Computed values

GFN1-xTB (tight binding) predicts that Ga2Al2As3P (Fmm2) has a bulk modulus B_0 of 64 GPa. PET-OMat-S (machine-learned potential) predicts that orthorhombic ordered NiGe0.25Si0.75 (Amm2) has a bulk modulus B_0 of 161 GPa. PET-MAD-S 1.6 (machine-learned potential) predicts that monoclinic InGaAlPAs2 (Pm) has a bulk modulus B_0 of 66 GPa. EAM (force field) predicts that tetragonal Fe3Co2Ni (P4/mmm) has a bulk modulus B_0 of 166 GPa. PET-MAD-S 1.6+D3(BJ) (machine-learned potential) predicts that monoclinic ZrSnS4 (P2/m) has a bulk modulus B_0 of 35 GPa. r2SCAN gives coloradoite (mercuric telluride) a bulk modulus B_0 of 40 GPa. As measured, it has a bulk modulus of 43 GPa (zincblende). Stillinger-Weber (force field) predicts that Cd2HgSeTe2 (P3m1) has a bulk modulus B_0 of 45 GPa. PBEsol predicts that rhombohedral Al2InGaO6 (R3) has a bulk modulus B_0 of 206 GPa. PBE predicts that rhombohedral MgZnSn2O6 (R3) has a bulk modulus B_0 of 141 GPa. PBEsol gives Cs6OBr3Cl (R-3c) a bulk modulus B_0 of 12 GPa. PBEsol gives tetragonal Nb4CN2 (I-4m2) a bulk modulus B_0 of 290 GPa. PET-OMat-S+D3(BJ) (machine-learned potential) predicts that rhombohedral In3Ga2As3Sb2 (R3m) has a bulk modulus B_0 of 51 GPa. PBEsol gives Pd5Au3 (I4/mmm) a bulk modulus B_0 of 195 GPa. PET-MAD-S 1.6 (machine-learned potential) gives Sc5InN6 (C2/m) a bulk modulus B_0 of 192 GPa. PBEsol gives zinc-blende germanium carbide a bulk modulus B_0 of 185 GPa. PET-OMAD-S (machine-learned potential) gives triclinic LiZnPTe3Se (P1) a bulk modulus B_0 of 20 GPa.